First-principles data

Calculations on BaCa in Fd-3m with r2SCAN yield an energy of formation of 0.0 eV per atom.
Calculations on LiMgMoF6 in Cm with r²SCAN+U yield an energy of formation of -3.1 eV per atom.
Calculations on Zr3Hg in Pm-3n with r2SCAN yield an energy of formation of -0.2 eV per atom.
With r2SCAN, we obtain for KVMoO6 in Pnma an energy of formation of -2.3 eV per atom.
With r²SCAN+D4, we obtain for Sb2OS2 in P21/c an energy of formation of -0.6 eV per atom.
With r²SCAN+U, we obtain for Ca2MnO3 in Fddd an energy of formation of -2.8 eV per atom.
With r2SCAN, we obtain for hexagonal Y3Rh2IrSn3 in P-62m an energy of formation of -0.9 eV per atom.
With PBE, we obtain for tetragonal BaCuSn in P4/nmm an energy of formation of -0.4 eV per atom.
With PBE, we obtain for orthorhombic LiIrB in Fddd an energy of formation of -0.3 eV per atom.
With r2SCAN, we obtain for CuAu3S2 in C2/c an energy of formation of -0.1 eV per atom.
Calculations on monoclinic LiFe3V2O8 in C2/m with r²SCAN+U yield an energy of formation of -2.1 eV per atom.
With r²SCAN+U, we obtain for Mg2Cr(PO4)2 in P21/c an energy of formation of -2.7 eV per atom.
With r²SCAN+U, we obtain for monoclinic MnCl3 (manganic chloride) in C2/c an energy of formation of -1.2 eV per atom.
Calculations on rosiaite-type manganese(II) antimonate with r²SCAN+rVV10 yield an energy of formation of -1.7 eV per atom.
Calculations on trigonal K3InIr2O9 in P-3m1 with r2SCAN yield an energy of formation of -1.3 eV per atom.
With PBE, we obtain for orthorhombic TaFeAs in Pnma an energy of formation of -0.4 eV per atom.